Simulation summary

## Si(100)-(2×1):F with one F per dimer Si atom, one impact of a neutral 50 eV Ar atom, incident at 75° from the normal, on a line that passes 0.63 Å from F 1.5 Å above the top and 1.83 Å from F 1.5 Å above the top, slab at 0 K
r2SCAN molecular dynamics results
remark: not checked against measurements; one trajectory, not a mean
kinetic energy E_k of Ar after scattering from the surface: 22.31 eV
reflected Ar energy as a percentage of its incident energy: 44.6 %
Ar reflection angle (from the surface normal): 67 degrees
angle between the incident and final velocities of the scattered Ar: 38 degrees
rotational and vibrational kinetic energy of the SiF ejected from the front (as it comes clear): 0.95 eV
energy along the normal that the SiF ejected from the front lacks to escape: 0.23 eV

## pristine W(110), one impact of a neutral 50 eV Ar atom, incident along the normal, on a line that passes 1.57 Å from W at the top and 1.69 Å from W at the top, slab at 0 K
PBEsol molecular dynamics results
remark: not checked against measurements; one trajectory, not a mean
kinetic energy E_k of Ar after scattering from the surface: 13.29 eV
reflected Ar energy as a percentage of its incident energy: 26.6 %

## reconstructed adsorbate-free β-Si3N4(0001), one impact of a neutral 50 eV Ar atom, incident at 75° from the normal, on a line that passes 0.98 Å from N at the top and 1.38 Å from Si 0.6 Å below the top, slab at 0 K
r2SCAN molecular dynamics results
remark: not checked against measurements; one trajectory, not a mean
kinetic energy E_k of Ar after scattering from the surface: 37.64 eV
reflected Ar energy as a percentage of its incident energy: 75.3 %
Ar reflection angle (from the surface normal): 75 degrees
angle between the incident and final velocities of the scattered Ar: 31 degrees

## p(2×2) asymmetric-dimer model of clean Ge(100), one impact of a neutral 50 eV Ar atom, incident along the normal, aimed at a point 0.1 Å from the highest Ge atom, on a line that passes 0.10 Å from Ge at the top and 1.87 Å from Ge 1.6 Å below the top, slab at 0 K
r2SCAN molecular dynamics results
remark: not checked against measurements; the slab is thin for this impact; one trajectory, not a mean
kinetic energy E_k of Ar after scattering from the surface: 4.33 eV
reflected Ar energy as a percentage of its incident energy: 8.7 %
Ar reflection angle (from the surface normal): 21 degrees
angle between the incident and final velocities of the scattered Ar: 159 degrees
kinetic energy of the Ge ejected from the back (the lower of its 2 distinct values): 1.61 eV
kinetic energy of the Ge ejected from the back (the higher of its 2 distinct values): 6.99 eV